DFT results

| Compound | Symmetry | Case | Theory | Calculated lowest direct bandgap [eV] |
|---|---|---|---|---|
| cubic perovskite CsCaF3 | Pm-3m | +3.38% shear strain between [110] and [001] | PBE | 6.937 |